Simulation summary

Formula, Symmetry, Theory, Remark, Result
Ti2InN MAX phase, -, r2SCAN meta-GGA, -, "logarithmic average phonon frequency ω_log in r2SCAN 27.7 meV; λ_L (clean limit, r2SCAN) 70 nm; clean-limit coherence length (r2SCAN) 309 nm; relative spread of the superconducting gap Δ_k across the Fermi surface in r2SCAN 118 %; λ_ep⟨(ħω)²⟩ with the r²SCAN functional 542 meV²"
La5Pt2O12, C2/m, r2SCAN meta-GGA, the magnetic order is undecided, maximum local magnetic moment 0.17 μ_B; net magnetization 0.04 T; energy of the lowest non-ferromagnetic order relative to the ferromagnetic state 0.0 meV per magnetic atom